Computed values

Hf-Ti-Cu compound HfTiCu3 in P4/nmm by optB88-vdW => density of states within about 0.4 eV of the Fermi level 0.514 states/eV per atom
L21 AlCu2Ti, point defect Re_Cu, 6.25% Re by GGA-PBEsol => density of states within about 0.4 eV of the Fermi level 0.434 states/eV per atom
TiPd2In in Fm-3m, Au substituting for Pd, 1 in 16 by HSE => density of states within about 0.4 eV of the Fermi level 0.575 states/eV per atom
Ti8SiC3 in R-3m, Ta substituting for Ti (3-fold site), 1 in 16 by r2SCAN+SOC => density of states within about 0.4 eV of the Fermi level 0.666 states/eV per atom
calcium silver fluoride (CaAgF4) in I4/mcm, point defect Br_F, 1 in 16 by AM05 (remark: doubtful: the average over energy may be far from the value at the Fermi level itself, and can even change the other way) => density of states within about 0.4 eV of the Fermi level 0.426 states/eV per atom
calcium yttrium silicide (CaY3Si8) in P-4m2, neutral point defect V_Si (site 2 of 4), 48-atom cell by r²SCAN => density of states within about 0.4 eV of the Fermi level 0.321 states/eV per atom
niobium digermanide (NbGe2) in P3212 by r2SCAN+SOC => density of states within about 0.4 eV of the Fermi level 0.332 states/eV per atom
B2 MnPd, point defect Ag_Pd, 1 in 16 by WC => density of states within about 0.4 eV of the Fermi level 0.638 states/eV per atom, net spin moment of the cell 0.000 μB, largest spin moment on one atom 4.014 μB
Ti-Nb-Al compound Ti2NbAl5 in I4/mmm, point defect Ga_Al (next to 8 Al and 4 Nb), 1 in 25 by GGA-PBEsol => density of states within about 0.4 eV of the Fermi level 0.603 states/eV per atom
indium copper oxide (InCu3O2) in Pccm by r²SCAN => density of states within about 0.4 eV of the Fermi level 0.137 states/eV per atom
barium ruthenium oxide (Ba3Ru2O7) in I4/mmm by HSE => density of states within about 0.4 eV of the Fermi level 0.169 states/eV per atom, spin polarisation near the Fermi level -92.34 %, largest spin moment on one atom 1.262 μB
Cl8NW2 in P-1, point defect O_N, 1 in 4 by LDA => density of states within about 0.4 eV of the Fermi level 0.650 states/eV per atom
Pd-Ag-Sn compound Pd9AgSn2 in P4/mmm by optB88-vdW => density of states within about 0.4 eV of the Fermi level 0.751 states/eV per atom
S4Se4TaW3 in Pm, point defect Nb_W (site 3 of 3), 1 in 6 by r2SCAN+rVV10 => density of states within about 0.4 eV of the Fermi level 0.386 states/eV per atom
delta-tungsten mononitride, point defect Zr_W, 1 in 18 by HSE (remark: doubtful: this method may have relaxed the cell to another structure than the given one) => density of states within about 0.4 eV of the Fermi level 0.359 states/eV per atom
copper molybdenum oxide (Cu6MoO8) in Pm-3 by r²SCAN => density of states within about 0.4 eV of the Fermi level 0.396 states/eV per atom, spin polarisation near the Fermi level 7.83 %, largest spin moment on one atom 1.405 μB